Relaxed structures from a DFT study of interstitial H in amorphous In2O3

They can include metastable forms and reference structures, such as a clean host or a free molecule. Learned potentials proposed many of the starting structures, and made any amorphous part.

A periodic cell (HIn72O108, charge -1), relaxed in r2SCAN:
181
Lattice="13.5484 0 0 0 13.5484 0 0 0 13.5484" pbc="T T T"
O 5.589 4.655 0.051
In 9.655 6.308 0.067
In 0.535 2.701 0.217
In 3.844 11.48 0.434
O 10.967 10.8 0.494
O 3.531 6.301 0.695
In 11.177 3.585 0.844
In 12.851 6.667 0.77
O 0.65 11.471 0.842
O 1.115 0.907 1.101
O 12.93 8.752 1.061
O 2.799 9.708 1.105
In 12.268 12.262 1.174
O 9.967 8.127 1.256
In 4.248 8.191 1.339
In 6.745 5.903 1.401
In 9.284 0.874 1.512
O 7.539 2.302 1.518
O 11.237 5.592 1.526
In 9.176 10.224 1.496
O 5.653 11.56 1.462
O 4.646 2.275 1.553
In 3.829 4.34 1.568
O 11.379 0.434 1.729
O 8.272 12.629 1.744
In 3.042 0.883 1.837
O 8.662 5.393 1.933
O 12.965 3.126 2.012
O 6.189 7.811 1.999
O 0.798 6.011 2.052
O 3.035 12.34 2.303
O 10.186 2.631 2.395
O 5.445 4.887 2.797
In 1.429 11.054 2.789
In 12.157 9.44 2.939
O 2.332 3.809 3.019
In 6.202 2.026 3.092
In 10.106 6.62 3.11
O 7.832 10.131 3.14
O 12.879 11.523 3.195
In 6.817 12.001 3.191
O 3.432 7.957 3.314
O 10.384 10.339 3.326
In 11.982 1.607 3.401
In 1.501 7.39 3.358
In 8.8 3.784 3.467
In 0.338 4.397 3.45
O 0.611 9.209 3.682
O 11.856 7.517 3.813
O 5.714 0.135 3.904
In 6.952 8.431 3.891
O 3.057 0.94 3.975
H 7.444 4.721 4.293
O 5.345 10.79 4.305
In 3.847 12.497 4.285
O 7.993 2.03 4.355
O 8.61 7.308 4.407
O 10.29 4.925 4.462
O 10.608 0.271 4.556
O 13.365 0.555 4.606
O 2.611 10.773 4.595
In 3.127 2.912 4.692
O 5.245 2.862 4.788
O 12.687 3.238 4.769
In 5.605 5.25 4.878
O 0.803 6.121 4.918
O 5.585 7.404 5.043
In 4.121 9.063 4.983
In 9.213 10.6 5.005
In 12.106 12.432 5.117
O 7.892 12.316 5.18
In 8.942 0.651 5.723
In 1.018 9.827 5.735
O 3.743 4.82 5.799
In 12.347 7.02 5.761
In 5.551 1.161 5.979
O 7.719 9.56 6.042
O 0.262 11.658 6.039
In 11.207 3.982 6.136
O 2.452 8.349 6.239
In 6.162 11.177 6.226
In 0.184 1.616 6.307
O 1.803 2.905 6.255
O 10.82 11.035 6.293
O 4.63 12.794 6.316
In 2.436 6.279 6.378
In 8.521 6.715 6.391
O 13.062 8.728 6.612
O 6.786 5.12 6.672
O 9.893 2.408 6.772
O 10.453 7.589 6.924
O 4.817 9.682 6.868
O 7.267 1.374 7.091
O 12.335 5.496 7.177
In 8.072 3.468 7.254
O 9.546 5.035 7.257
O 4.202 1.648 7.541
O 12.11 13.434 7.467
O 12.582 2.784 7.64
O 1.353 0.505 7.888
In 3.107 3.405 7.851
In 11.443 9.207 7.898
In 3.357 13.285 7.926
O 9.374 13.538 7.914
O 1.778 5.187 8.008
In 0.311 12.157 8.019
O 7.53 7.425 8.114
O 6.83 11.446 8.149
O 3.98 6.943 8.214
In 3.38 9.065 8.216
In 7.7 9.496 8.233
O 2.348 11.24 8.162
In 10.653 11.98 8.315
In 10.993 1.534 8.497
In 5.925 5.993 8.503
In 13.462 4.417 8.706
In 10.71 6.166 8.693
O 9.623 10.151 8.8
In 7.483 13.274 8.758
O 12.446 10.833 8.878
O 4.639 4.252 9.05
O 7.548 3.96 9.185
O 11.912 7.759 9.37
O 1.747 8.225 9.504
O 1.786 3.016 9.586
In 2.531 6.29 9.657
O 11.545 4.422 9.761
In 0.851 1.101 9.914
O 6.315 0.91 10
In 5.949 2.952 10.039
O 4.077 9.883 10.003
O 3.504 13.244 10.03
O 12.358 1.16 10.068
O 0.749 12.476 10.216
O 9.718 1.969 10.284
O 9.355 6.011 10.32
In 2.627 11.334 10.305
O 0.417 5.711 10.432
O 7.316 9.388 10.408
O 6.176 6.584 10.521
In 13.529 7.878 10.629
O 10.65 12.216 10.611
O 7.938 12.514 10.743
In 9.079 3.98 10.767
In 8.105 7.486 11.044
In 12.553 11.553 10.973
In 9.044 10.763 11.1
O 3.261 5.403 11.41
In 5.525 9.668 11.409
In 8.165 0.938 11.466
In 2.797 3.166 11.476
In 4.836 0.133 11.572
O 9.744 8.853 11.603
O 4.667 2.359 11.686
O 7.425 2.989 11.743
In 12.139 4.937 11.661
O 12.978 9.684 11.8
In 11.35 0.939 11.854
O 1.396 1.561 11.905
O 5.238 11.562 12.242
In 5.147 6.223 12.251
O 2.203 11.184 12.319
O 10.184 4.461 12.637
O 11.633 6.906 12.566
O 1.03 7.648 12.585
O 12.732 12.974 12.626
O 12.201 2.654 12.78
O 4.912 8.248 12.79
O 6.51 0.529 12.87
O 9.604 0.858 12.978
In 1.899 5.822 13.036
O 7.689 6.6 12.978
In 11.254 8.996 13.018
In 1.33 13.157 12.955
O 13.545 4.896 13.211
O 8.214 10.597 13.15
In 1.051 9.633 13.338
O 3.468 13.497 13.325
In 6.174 2.598 13.444
O 2.427 3.728 13.515
In 6.979 12.15 13.538

A periodic cell (HIn72O108, charge -1), relaxed in HSE06:
181
Lattice="13.5484 0 0 0 13.5484 0 0 0 13.5484" pbc="T T T"
O 5.581 4.661 0.032
In 6.977 12.161 0.026
In 9.66 6.296 0.094
In 0.546 2.704 0.233
O 10.982 10.759 0.549
In 3.847 11.478 0.451
O 3.461 6.279 0.705
In 12.842 6.661 0.793
In 11.203 3.595 0.851
O 0.641 11.456 0.883
O 2.864 9.682 0.984
O 1.15 0.917 1.087
O 12.934 8.735 1.071
In 12.254 12.255 1.173
In 4.234 8.144 1.302
O 9.96 8.108 1.269
In 6.739 5.886 1.387
In 9.287 0.886 1.5
O 4.639 2.282 1.544
O 7.516 2.301 1.507
O 11.229 5.588 1.54
In 9.174 10.177 1.506
O 5.639 11.629 1.485
In 3.811 4.343 1.559
O 11.373 0.416 1.758
In 3.065 0.865 1.829
O 8.248 12.681 1.764
O 8.65 5.397 1.941
O 12.977 3.123 2.023
O 6.172 7.787 1.971
O 0.74 6.029 2.115
O 3.009 12.328 2.315
O 10.186 2.634 2.366
O 5.419 4.911 2.779
In 12.141 9.436 2.938
In 1.361 11.134 2.857
O 2.327 3.817 3.018
In 6.205 2.01 3.09
In 10.099 6.609 3.132
O 7.799 10.127 3.114
O 12.828 11.538 3.217
In 6.822 12.011 3.205
O 3.393 8.018 3.281
O 10.348 10.271 3.343
In 11.98 1.607 3.411
In 1.484 7.413 3.376
In 8.798 3.775 3.451
In 0.341 4.401 3.46
O 0.588 9.232 3.69
O 11.826 7.524 3.843
In 6.954 8.414 3.849
O 5.716 0.139 3.917
O 3.069 0.943 3.953
O 8.013 2.018 4.317
H 7.418 4.69 4.269
O 5.331 10.812 4.315
In 3.853 12.501 4.284
O 8.589 7.288 4.417
O 10.271 4.9 4.456
O 10.623 0.31 4.596
O 13.355 0.574 4.64
O 2.583 10.802 4.604
In 3.146 2.917 4.669
O 5.247 2.845 4.778
O 12.685 3.255 4.768
In 5.608 5.273 4.859
O 0.807 6.144 4.935
O 5.568 7.428 4.987
In 4.106 9.078 4.962
In 9.209 10.615 5.016
O 7.896 12.32 5.17
In 12.098 12.459 5.158
In 8.934 0.664 5.718
In 1.01 9.822 5.746
O 3.75 4.849 5.75
In 12.349 7.035 5.776
In 5.544 1.159 5.984
In 11.199 3.983 6.13
O 7.724 9.586 6.05
O 0.244 11.644 6.053
O 1.846 2.898 6.244
O 2.45 8.345 6.231
In 6.153 11.166 6.229
In 0.209 1.65 6.312
O 10.804 11.077 6.285
O 4.625 12.798 6.318
In 2.439 6.273 6.369
In 8.527 6.723 6.401
O 13.055 8.733 6.626
O 6.79 5.126 6.664
O 9.899 2.422 6.794
O 4.784 9.691 6.848
O 10.458 7.59 6.955
O 7.273 1.386 7.06
O 12.328 5.491 7.16
In 8.079 3.478 7.258
O 9.546 5.047 7.251
O 4.198 1.633 7.542
O 12.102 13.425 7.511
O 12.603 2.785 7.652
O 1.353 0.511 7.892
In 3.112 3.381 7.866
In 11.457 9.193 7.938
In 3.353 13.28 7.929
O 9.374 13.536 7.923
O 1.792 5.173 7.997
In 0.308 12.162 8.02
O 7.506 7.446 8.08
O 6.841 11.441 8.137
O 3.989 6.942 8.224
In 3.39 9.062 8.216
In 7.722 9.502 8.235
O 2.345 11.257 8.176
In 10.65 11.972 8.321
In 10.994 1.529 8.502
In 5.926 5.995 8.483
In 13.463 4.443 8.696
In 10.713 6.163 8.693
O 9.637 10.137 8.788
In 7.494 13.261 8.758
O 12.453 10.828 8.874
O 4.673 4.225 9.015
O 7.572 3.916 9.188
O 11.931 7.74 9.389
O 1.758 8.213 9.474
O 1.807 3 9.594
In 2.53 6.286 9.639
O 11.59 4.463 9.768
In 0.824 1.11 9.906
O 6.341 0.903 9.992
In 5.962 2.934 10.028
O 4.052 9.874 10.018
O 3.556 13.207 10.024
O 12.343 1.179 10.087
O 0.736 12.492 10.191
O 9.726 1.986 10.297
O 9.356 6.001 10.309
In 2.622 11.345 10.305
O 0.449 5.728 10.427
O 7.311 9.369 10.421
O 6.227 6.526 10.498
In 0.016 7.9 10.616
O 10.658 12.163 10.61
O 7.966 12.519 10.73
In 9.068 3.98 10.784
In 12.566 11.553 10.967
In 8.121 7.477 11.059
In 9.039 10.766 11.124
O 3.273 5.396 11.381
In 5.509 9.651 11.405
In 8.18 0.935 11.461
In 2.8 3.131 11.477
In 4.854 0.111 11.574
O 9.734 8.866 11.628
O 4.672 2.343 11.669
O 7.422 2.978 11.746
In 12.135 4.997 11.662
O 12.975 9.689 11.804
In 11.373 0.958 11.881
O 1.399 1.536 11.89
In 5.167 6.184 12.195
O 2.14 11.218 12.299
O 5.247 11.531 12.265
O 10.211 4.465 12.635
O 11.618 6.912 12.601
O 1.042 7.669 12.558
O 12.731 12.964 12.634
O 12.224 2.642 12.822
O 4.946 8.182 12.752
O 6.519 0.519 12.851
O 9.619 0.855 12.97
In 1.892 5.83 12.971
O 7.721 6.579 12.972
In 11.263 8.994 13.017
In 1.331 13.159 12.96
O 13.539 4.928 13.205
O 8.239 10.642 13.181
In 1.053 9.642 13.348
O 3.479 13.476 13.328
In 6.167 2.591 13.436
O 2.408 3.733 13.482

A periodic cell (HIn72O108, charge +1), relaxed in r2SCAN:
181
Lattice="13.5484 0 0 0 13.5484 0 0 0 13.5484" pbc="T T T"
O 5.493 4.751 0.131
In 0.577 2.703 0.226
In 3.858 11.487 0.435
In 12.857 6.658 0.647
O 10.953 10.719 0.593
In 11.217 3.588 0.812
O 0.633 11.439 0.852
O 12.886 8.728 1.01
O 1.131 0.9 1.095
O 3.096 6.343 1.143
O 2.808 9.706 1.077
In 12.262 12.236 1.146
O 9.851 8.024 1.194
In 4.215 8.169 1.335
O 11.171 5.607 1.446
In 6.738 5.98 1.413
In 9.324 0.84 1.468
In 9.124 10.103 1.487
O 5.658 11.643 1.462
O 4.644 2.345 1.558
O 7.553 2.361 1.618
In 3.827 4.377 1.626
O 11.41 0.415 1.688
O 8.284 12.647 1.725
In 3.079 0.875 1.783
O 8.593 5.322 1.929
O 12.983 3.107 2.008
O 6.155 7.843 2.034
O 10.236 2.578 2.336
O 3.035 12.343 2.292
O 0.221 6.164 2.442
In 1.444 11.034 2.774
O 5.608 4.811 2.89
In 12.207 9.479 2.875
In 9.993 6.637 3.018
O 2.31 3.976 3.086
O 7.797 10.188 3.123
In 6.141 2.178 3.156
O 12.841 11.511 3.208
In 6.815 12.08 3.177
In 8.835 3.732 3.306
H 12.565 6.86 3.292
In 1.652 7.299 3.316
In 11.999 1.575 3.369
O 3.486 8.056 3.359
O 10.316 9.918 3.363
In 0.281 4.358 3.521
O 0.635 9.138 3.62
O 11.876 7.383 3.806
O 5.756 0.24 3.93
O 3.054 0.982 3.911
In 6.912 8.515 3.956
O 8.476 7.208 4.323
O 5.339 10.87 4.311
In 3.839 12.548 4.271
O 10.136 4.939 4.43
O 10.565 0.283 4.502
O 13.36 0.568 4.607
O 7.899 2.439 4.607
O 2.602 10.81 4.58
In 3.047 2.918 4.704
O 12.602 3.237 4.762
O 5.148 2.913 4.863
In 5.451 5.348 4.912
O 0.855 6.206 5.019
In 4.109 9.158 5.039
In 9.219 10.631 4.966
O 5.535 7.459 5.088
O 7.913 12.363 5.146
In 12.108 12.468 5.159
In 8.953 0.665 5.742
In 0.999 9.836 5.668
O 3.663 4.848 5.855
In 12.469 7 5.861
In 5.516 1.199 6.013
O 7.696 9.586 5.965
O 0.287 11.674 6.032
In 11.156 3.982 6.11
In 6.172 11.257 6.216
O 1.761 2.867 6.282
In 8.588 6.674 6.322
O 2.457 8.446 6.301
O 10.804 11.079 6.254
O 4.596 12.834 6.306
In 0.153 1.55 6.369
O 6.845 5.125 6.475
In 2.447 6.373 6.476
O 13.028 8.796 6.574
O 9.912 2.378 6.765
O 10.505 7.548 6.848
O 4.874 9.733 6.912
O 7.271 1.31 7.076
In 8.052 3.426 7.097
O 9.552 5.001 7.244
O 12.346 5.434 7.185
O 12.139 13.438 7.416
O 4.225 1.673 7.626
O 12.584 2.763 7.662
In 3.098 3.426 7.842
O 1.366 0.479 7.912
In 11.413 9.192 7.887
O 9.4 13.541 7.929
O 7.562 7.409 8.02
In 0.343 12.119 8.022
In 3.374 13.296 7.963
O 1.787 5.199 8.054
O 6.874 11.467 8.126
O 4.003 6.967 8.179
In 3.396 9.11 8.239
In 7.657 9.485 8.17
O 2.39 11.244 8.199
In 10.654 11.965 8.299
In 5.965 5.986 8.392
In 10.995 1.531 8.497
In 13.49 4.377 8.722
In 10.739 6.122 8.671
O 9.602 10.117 8.733
In 7.509 13.283 8.779
O 12.435 10.826 8.851
O 4.654 4.307 9.01
O 7.535 3.939 9.061
O 11.94 7.724 9.314
O 1.761 8.181 9.518
O 1.802 3.003 9.597
In 2.609 6.283 9.677
O 11.561 4.392 9.755
In 0.855 1.084 9.921
O 6.342 0.93 10.014
In 5.943 2.964 9.98
O 12.355 1.099 10.058
O 4.062 9.846 10.069
O 3.526 13.254 10.064
O 0.759 12.456 10.222
O 9.711 1.969 10.272
O 9.37 6.001 10.284
In 2.656 11.346 10.338
O 6.257 6.621 10.385
O 7.3 9.398 10.377
O 0.447 5.661 10.485
In 13.531 7.83 10.616
O 10.632 12.164 10.589
In 9.077 3.974 10.684
O 7.921 12.533 10.787
In 8.156 7.515 10.947
In 12.55 11.54 10.946
In 9.011 10.766 11.081
O 3.377 5.419 11.433
In 8.156 0.983 11.467
In 2.815 3.138 11.481
In 5.526 9.62 11.454
In 4.87 0.153 11.587
O 9.749 8.859 11.565
O 4.703 2.389 11.686
O 7.4 3.068 11.732
In 12.191 4.859 11.655
O 12.983 9.666 11.779
In 11.372 0.953 11.853
O 1.4 1.55 11.911
In 5.38 6.166 12.129
O 2.206 11.201 12.344
O 5.253 11.539 12.254
O 11.622 6.886 12.475
O 10.191 4.416 12.587
O 1.007 7.617 12.616
O 12.719 12.951 12.617
O 12.258 2.69 12.735
O 4.884 8.109 12.793
O 6.534 0.573 12.902
O 7.637 6.557 12.901
O 9.621 0.909 12.954
In 1.979 5.823 12.978
In 11.254 8.992 12.977
In 1.327 13.151 12.951
O 8.194 10.56 13.146
O 0.06 4.905 13.257
In 1.054 9.626 13.319
O 3.489 13.512 13.319
In 6.185 2.648 13.466
O 2.47 3.734 13.511
In 9.646 6.26 13.491
In 7.001 12.158 13.524

A periodic cell (HIn72O108, charge +1), relaxed in HSE06:
181
Lattice="13.5484 0 0 0 13.5484 0 0 0 13.5484" pbc="T T T"
In 7.004 12.167 0.024
O 5.532 4.72 0.097
In 0.59 2.691 0.222
In 3.869 11.478 0.452
In 12.855 6.647 0.69
O 11.028 10.639 0.73
In 11.252 3.6 0.813
O 2.895 9.672 0.929
O 0.628 11.42 0.893
O 3.203 6.288 0.998
O 12.924 8.7 1.022
O 1.164 0.895 1.071
In 12.263 12.266 1.124
O 9.857 8.008 1.25
In 4.213 8.125 1.298
In 9.326 0.859 1.446
In 6.735 5.955 1.392
O 4.645 2.333 1.543
O 11.179 5.596 1.483
In 9.131 10.062 1.518
O 5.647 11.708 1.49
O 7.539 2.355 1.593
In 3.836 4.359 1.598
O 11.404 0.42 1.703
In 3.099 0.853 1.776
O 8.262 12.708 1.759
O 13.005 3.102 2
O 8.583 5.332 1.962
O 6.141 7.807 2.019
O 10.241 2.591 2.302
O 3.01 12.327 2.303
O 0.275 6.172 2.452
In 12.16 9.542 2.81
O 5.592 4.818 2.879
In 1.339 11.179 2.87
In 6.15 2.155 3.143
O 2.321 3.947 3.064
In 9.983 6.632 3.056
O 7.77 10.178 3.109
O 12.78 11.578 3.212
In 6.824 12.086 3.199
In 8.847 3.722 3.294
H 12.534 6.858 3.33
O 3.405 8.092 3.303
In 11.991 1.592 3.376
In 1.555 7.406 3.412
O 10.289 9.894 3.41
In 0.306 4.358 3.494
O 0.553 9.228 3.656
O 11.862 7.381 3.835
O 5.753 0.239 3.939
O 3.061 0.969 3.893
In 6.913 8.495 3.928
O 5.322 10.877 4.312
In 3.851 12.545 4.269
O 10.118 4.924 4.434
O 8.478 7.218 4.361
O 10.568 0.343 4.531
O 7.907 2.409 4.543
O 13.339 0.6 4.636
O 2.564 10.841 4.595
In 3.067 2.907 4.679
O 12.601 3.28 4.737
O 5.152 2.893 4.844
In 5.452 5.358 4.897
O 5.496 7.473 5.012
In 4.076 9.165 4.991
In 9.203 10.635 4.993
O 0.832 6.244 5.054
O 7.91 12.363 5.148
In 12.076 12.512 5.19
In 8.936 0.684 5.734
In 0.976 9.851 5.71
O 3.664 4.867 5.814
In 12.451 7.02 5.887
In 5.515 1.193 6.007
O 7.686 9.597 5.979
O 0.251 11.682 6.033
In 11.149 3.988 6.098
O 10.774 11.14 6.247
In 6.149 11.225 6.22
O 1.797 2.864 6.261
In 8.581 6.68 6.348
O 2.439 8.434 6.269
O 4.599 12.83 6.308
In 0.178 1.581 6.373
O 6.835 5.121 6.475
In 2.451 6.362 6.472
O 13.021 8.796 6.62
O 9.908 2.398 6.777
O 10.5 7.552 6.903
O 4.812 9.733 6.869
O 7.273 1.331 7.049
In 8.058 3.442 7.127
O 9.547 5.014 7.243
O 12.327 5.434 7.178
O 12.125 13.44 7.45
O 4.208 1.653 7.599
O 12.6 2.764 7.667
In 3.103 3.404 7.844
O 1.365 0.487 7.909
O 9.394 13.54 7.934
O 1.791 5.181 8.042
O 7.514 7.421 7.995
In 11.43 9.17 7.956
In 0.328 12.137 8.015
In 3.368 13.288 7.954
O 6.875 11.444 8.116
O 3.995 6.958 8.186
In 3.389 9.103 8.224
In 7.687 9.481 8.183
O 2.365 11.25 8.194
In 10.647 11.96 8.3
In 5.954 5.981 8.404
In 10.992 1.53 8.494
In 13.484 4.398 8.712
In 10.735 6.116 8.683
O 9.619 10.102 8.724
O 12.438 10.831 8.845
In 7.51 13.258 8.764
O 4.687 4.266 8.972
O 7.553 3.911 9.079
O 11.95 7.702 9.362
O 1.762 8.174 9.484
O 1.819 2.988 9.598
In 2.588 6.278 9.66
O 11.6 4.427 9.767
In 0.828 1.096 9.906
O 6.365 0.916 9.995
In 5.96 2.94 9.976
O 3.582 13.205 10.044
O 12.341 1.117 10.066
O 4.04 9.847 10.055
O 0.744 12.475 10.189
O 9.723 1.989 10.277
O 9.363 5.994 10.281
In 2.639 11.351 10.322
O 6.293 6.541 10.404
O 7.306 9.368 10.401
O 0.468 5.678 10.48
In 0.02 7.85 10.618
O 10.643 12.109 10.589
In 9.065 3.976 10.712
O 7.952 12.526 10.75
In 12.565 11.543 10.936
In 8.156 7.494 11.002
In 9.012 10.765 11.11
In 8.178 0.962 11.445
O 3.365 5.406 11.395
In 5.505 9.615 11.429
In 2.823 3.101 11.472
In 4.891 0.121 11.58
O 9.738 8.87 11.62
O 4.708 2.36 11.662
O 7.412 3.033 11.727
In 12.188 4.913 11.66
O 12.981 9.678 11.789
In 11.392 0.98 11.865
O 1.408 1.519 11.887
In 5.336 6.141 12.115
O 2.143 11.23 12.31
O 5.278 11.508 12.278
O 11.609 6.893 12.533
O 10.22 4.428 12.598
O 1.031 7.636 12.583
O 12.722 12.948 12.615
O 12.281 2.688 12.755
O 4.945 8.087 12.754
O 6.551 0.551 12.871
O 9.637 0.884 12.935
In 1.964 5.82 12.933
O 7.691 6.546 12.926
In 1.341 13.148 12.942
In 11.281 8.992 12.981
O 8.275 10.64 13.197
O 0.048 4.932 13.253
In 1.072 9.631 13.334
O 3.506 13.482 13.318
In 6.199 2.622 13.451
O 2.447 3.724 13.47
In 9.665 6.255 13.542

A periodic cell (HIn72O108, charge +1), relaxed in r2SCAN:
181
Lattice="13.5484 0 0 0 13.5484 0 0 0 13.5484" pbc="T T T"
O 2.473 3.752 0.02
In 7.022 12.254 0.034
O 5.61 4.739 0.075
In 9.682 6.196 0.075
In 10.422 2.7 0.241
In 0.48 2.797 0.171
In 3.826 11.529 0.429
O 10.901 10.731 0.498
O 3.627 6.366 0.735
In 12.908 6.634 0.727
O 0.647 11.448 0.854
O 12.909 8.722 1.069
O 2.803 9.734 1.113
O 1.027 0.999 1.159
In 12.244 12.137 1.167
O 9.989 7.997 1.303
In 6.794 6.005 1.393
In 4.329 8.286 1.353
O 5.64 11.587 1.437
O 4.656 2.303 1.535
In 9.132 10.062 1.507
O 7.52 2.737 1.559
In 3.95 4.397 1.597
O 11.363 5.498 1.656
O 11.501 0.34 1.849
In 3.007 0.944 1.822
H 11.791 4.633 1.863
O 8.706 5.412 1.923
O 8.202 12.726 1.853
O 13.127 3.388 1.986
O 0.908 6.078 1.989
O 6.249 7.885 2.059
O 10.374 2.526 2.281
O 2.993 12.387 2.301
In 9.54 0.484 2.646
In 1.422 11.035 2.786
O 5.651 4.923 2.872
In 6.207 1.998 3.014
In 12.148 9.357 2.977
In 12.44 1.79 3.09
In 8.84 3.64 3.115
O 2.509 3.963 3.09
In 10.065 6.587 3.184
O 7.813 10.162 3.165
O 12.85 11.46 3.209
In 6.722 11.977 3.204
In 1.588 7.452 3.315
O 3.503 8.025 3.316
O 10.344 10.194 3.334
In 0.521 4.525 3.507
O 0.604 9.196 3.709
O 5.659 0.165 3.881
O 11.841 7.424 3.862
O 2.997 0.993 3.966
O 8.228 1.771 4.02
In 6.946 8.492 4.008
O 5.295 10.806 4.329
In 3.792 12.538 4.284
O 9.992 4.77 4.438
O 8.479 7.168 4.402
O 10.234 13.244 4.496
O 13.138 0.615 4.625
O 2.582 10.804 4.595
In 3.216 2.933 4.719
O 12.743 3.357 4.694
O 5.363 2.874 4.758
In 5.537 5.364 4.896
O 0.903 6.204 4.911
In 4.091 9.117 5.022
In 9.201 10.732 4.99
O 5.534 7.462 5.115
In 12.08 12.38 5.093
O 7.728 12.328 5.25
In 8.872 0.577 5.833
In 12.447 7.047 5.796
In 1.016 9.872 5.758
O 3.765 4.809 5.859
In 5.516 1.157 5.968
In 11.188 3.981 6.046
O 7.73 9.59 6.03
O 0.274 11.726 6.022
O 1.809 2.907 6.216
In 0.179 1.648 6.293
O 2.445 8.4 6.283
O 10.814 10.976 6.332
In 6.123 11.196 6.268
O 4.584 12.814 6.312
In 2.504 6.331 6.424
In 8.551 6.672 6.407
O 6.898 5.108 6.475
O 13.065 8.78 6.633
O 9.89 2.354 6.651
O 10.454 7.574 6.924
O 4.805 9.706 6.91
O 7.258 1.457 7.012
O 12.334 5.488 7.131
In 8.095 3.47 7.214
O 9.597 4.985 7.29
O 12.04 13.444 7.396
O 4.2 1.674 7.541
O 12.543 2.824 7.569
O 1.323 0.545 7.871
In 3.078 3.416 7.85
In 11.405 9.229 7.875
In 3.331 13.315 7.934
O 9.306 13.504 7.925
O 1.767 5.189 7.986
In 0.29 12.2 8.012
O 7.505 7.407 8.085
O 3.992 6.937 8.203
In 7.703 9.482 8.232
O 2.335 11.291 8.177
O 6.788 11.416 8.209
In 3.389 9.073 8.267
In 10.648 11.992 8.312
In 10.978 1.573 8.424
In 5.955 5.975 8.524
In 13.439 4.428 8.68
In 10.744 6.188 8.691
In 7.468 13.208 8.848
O 9.606 10.187 8.853
O 12.437 10.852 8.862
O 4.603 4.291 9.043
O 7.424 4.08 9.083
O 11.917 7.795 9.36
O 1.788 8.198 9.531
O 1.808 3.029 9.609
In 2.545 6.245 9.658
O 11.517 4.424 9.761
In 0.897 1.116 9.931
O 6.316 0.923 10.002
O 12.387 1.204 9.954
In 5.909 2.964 9.994
O 4.073 9.939 10.037
O 9.606 2.024 10.084
O 3.46 13.337 10.054
O 0.727 12.497 10.205
O 9.344 6.061 10.288
In 2.631 11.398 10.319
O 0.402 5.694 10.384
O 7.332 9.412 10.427
O 6.189 6.602 10.544
In 9.037 4.033 10.596
In 0.007 7.828 10.601
O 10.717 12.269 10.643
O 7.988 12.551 10.832
In 12.6 11.449 10.948
In 8.104 7.51 11.083
In 9.047 10.766 11.148
O 3.268 5.432 11.444
In 5.548 9.763 11.425
In 8.169 1.018 11.451
In 2.792 3.199 11.521
In 4.823 0.197 11.608
O 9.75 8.867 11.646
In 11.402 0.699 11.662
O 4.678 2.405 11.685
O 7.428 3.052 11.674
In 12.122 4.793 11.691
O 12.986 9.611 11.809
O 1.369 1.593 11.941
O 5.25 11.667 12.248
In 5.13 6.294 12.263
O 2.189 11.221 12.333
O 10.067 4.361 12.569
O 11.558 6.783 12.632
O 0.998 7.608 12.63
O 12.74 12.877 12.63
O 12.174 2.56 12.655
O 4.968 8.328 12.81
O 6.543 0.63 12.901
O 9.717 0.977 12.878
O 7.736 6.624 13.011
In 11.269 8.927 13.04
In 1.291 13.195 13.012
O 0.056 4.888 13.132
In 1.968 5.839 13.126
O 8.18 10.63 13.204
In 1.074 9.617 13.335
O 3.421 0.009 13.351
In 6.205 2.709 13.416
